Simulation summary

| Crystal | System | Functional | Remark | Result |
|---|---|---|---|---|
| α-AlF3(01-12) at its sixfold site | ligand transfer F* + SiBr4 → Br* + SiFBr3, which hands Br to a top Al atom (originally bonded to 6 F), 1.92 nm² cell | r2SCAN+rVV10 | not checked against measurements | energy of the most strongly bound state found (relative to the separated reactants) -1.37 eV; reaction energy (from the most strongly bound state found to the separated products) 1.21 eV |
| fluorinated β-Ga2O3(010), with 11.6 F per nm² | ligand transfer F* + AlCl(CH3)2 → Cl* + AlF(CH3)2, which hands Cl to a top Ga atom (originally bonded to 3 F and 2 O; already with 2 Cl in place of as many F), 1.37 nm² cell | r2SCAN+rVV10 | not checked against measurements; the surface is metastable, as it has a lower form | energy of the most strongly bound state found (relative to the separated reactants) -2.90 eV |
| ZnF2(110) | ligand transfer F* + SiHCl(CH3)2 → Cl* + SiHF(CH3)2, which hands Cl to a top Zn atom (originally bonded to 5 F), 1.65 nm² cell | ωB97M-V//r2SCAN+rVV10 | not checked against measurements | energy of the most strongly bound state found (relative to the separated reactants) -1.76 eV; reaction energy (from the most strongly bound state found to the separated products) 1.10 eV |
| fluorinated wz-ZnO(10-10), 11.9 F nm⁻² | ligand transfer F* + B(CH3)3 → CH3* + BF(CH3)2, which hands CH3 to a top Zn atom (originally bonded to 4 F and 1 O), surface unit cell of 1.34 nm² | RPBE//r2SCAN+rVV10 | not checked against measurements; the surface is metastable, as it has a lower form | energy of the most strongly bound state found (relative to the separated reactants) 0.40 eV; reaction energy (from the most strongly bound state found to the separated products) -0.47 eV |